Simulation summary

Task: estimate the DD-PBE0 on HSE06 geometries result for an Ag<sub>Zr</sub> center in monoclinic zirconium(IV) oxide (P2<sub>1</sub>/c, monoclinic) (charge -2, spin 1/2, about C1 symmetry, nucleus: Zr with 7 O at 1.99 to 2.28 Å, 3.71 Å from the atom with the most spin) (remark: hardly checked against measurements for such a metal; the isotropic part is numerically unsure by about 3 MHz; the isotropic part lacks core polarization).
Answer: a<sub>iso</sub>(⁹¹Zr) -9.80 MHz